First-principles data

Within r²SCAN, La<sub>3</sub>BiO<sub>6</sub> [No. 63] is found to have a formation energy per atom of -3.10 eV per atom. Within r²SCAN+U, the (01-3) surface of Mn13Fe11O32 [P-1] is found to have a ΔE_H* (anion site) of -0.93 eV. Within r²SCAN, Mn<sub>9</sub>FeCo<sub>8</sub>Al<sub>18</sub> [No. 12] is found to have a V/N of 12.4 Å³/atom. Within r²SCAN+rVV10, an interstitial Cl atom (Cl<sub>i</sub>) in Mg<sub>3</sub>Te<sub>2</sub>Se [No. 9] is found to have a ΔV on adding one Cl atom of 20.4 Å³ and a change in total magnetic moment of the cell on adding one Cl atom of 1 Bohr magnetons.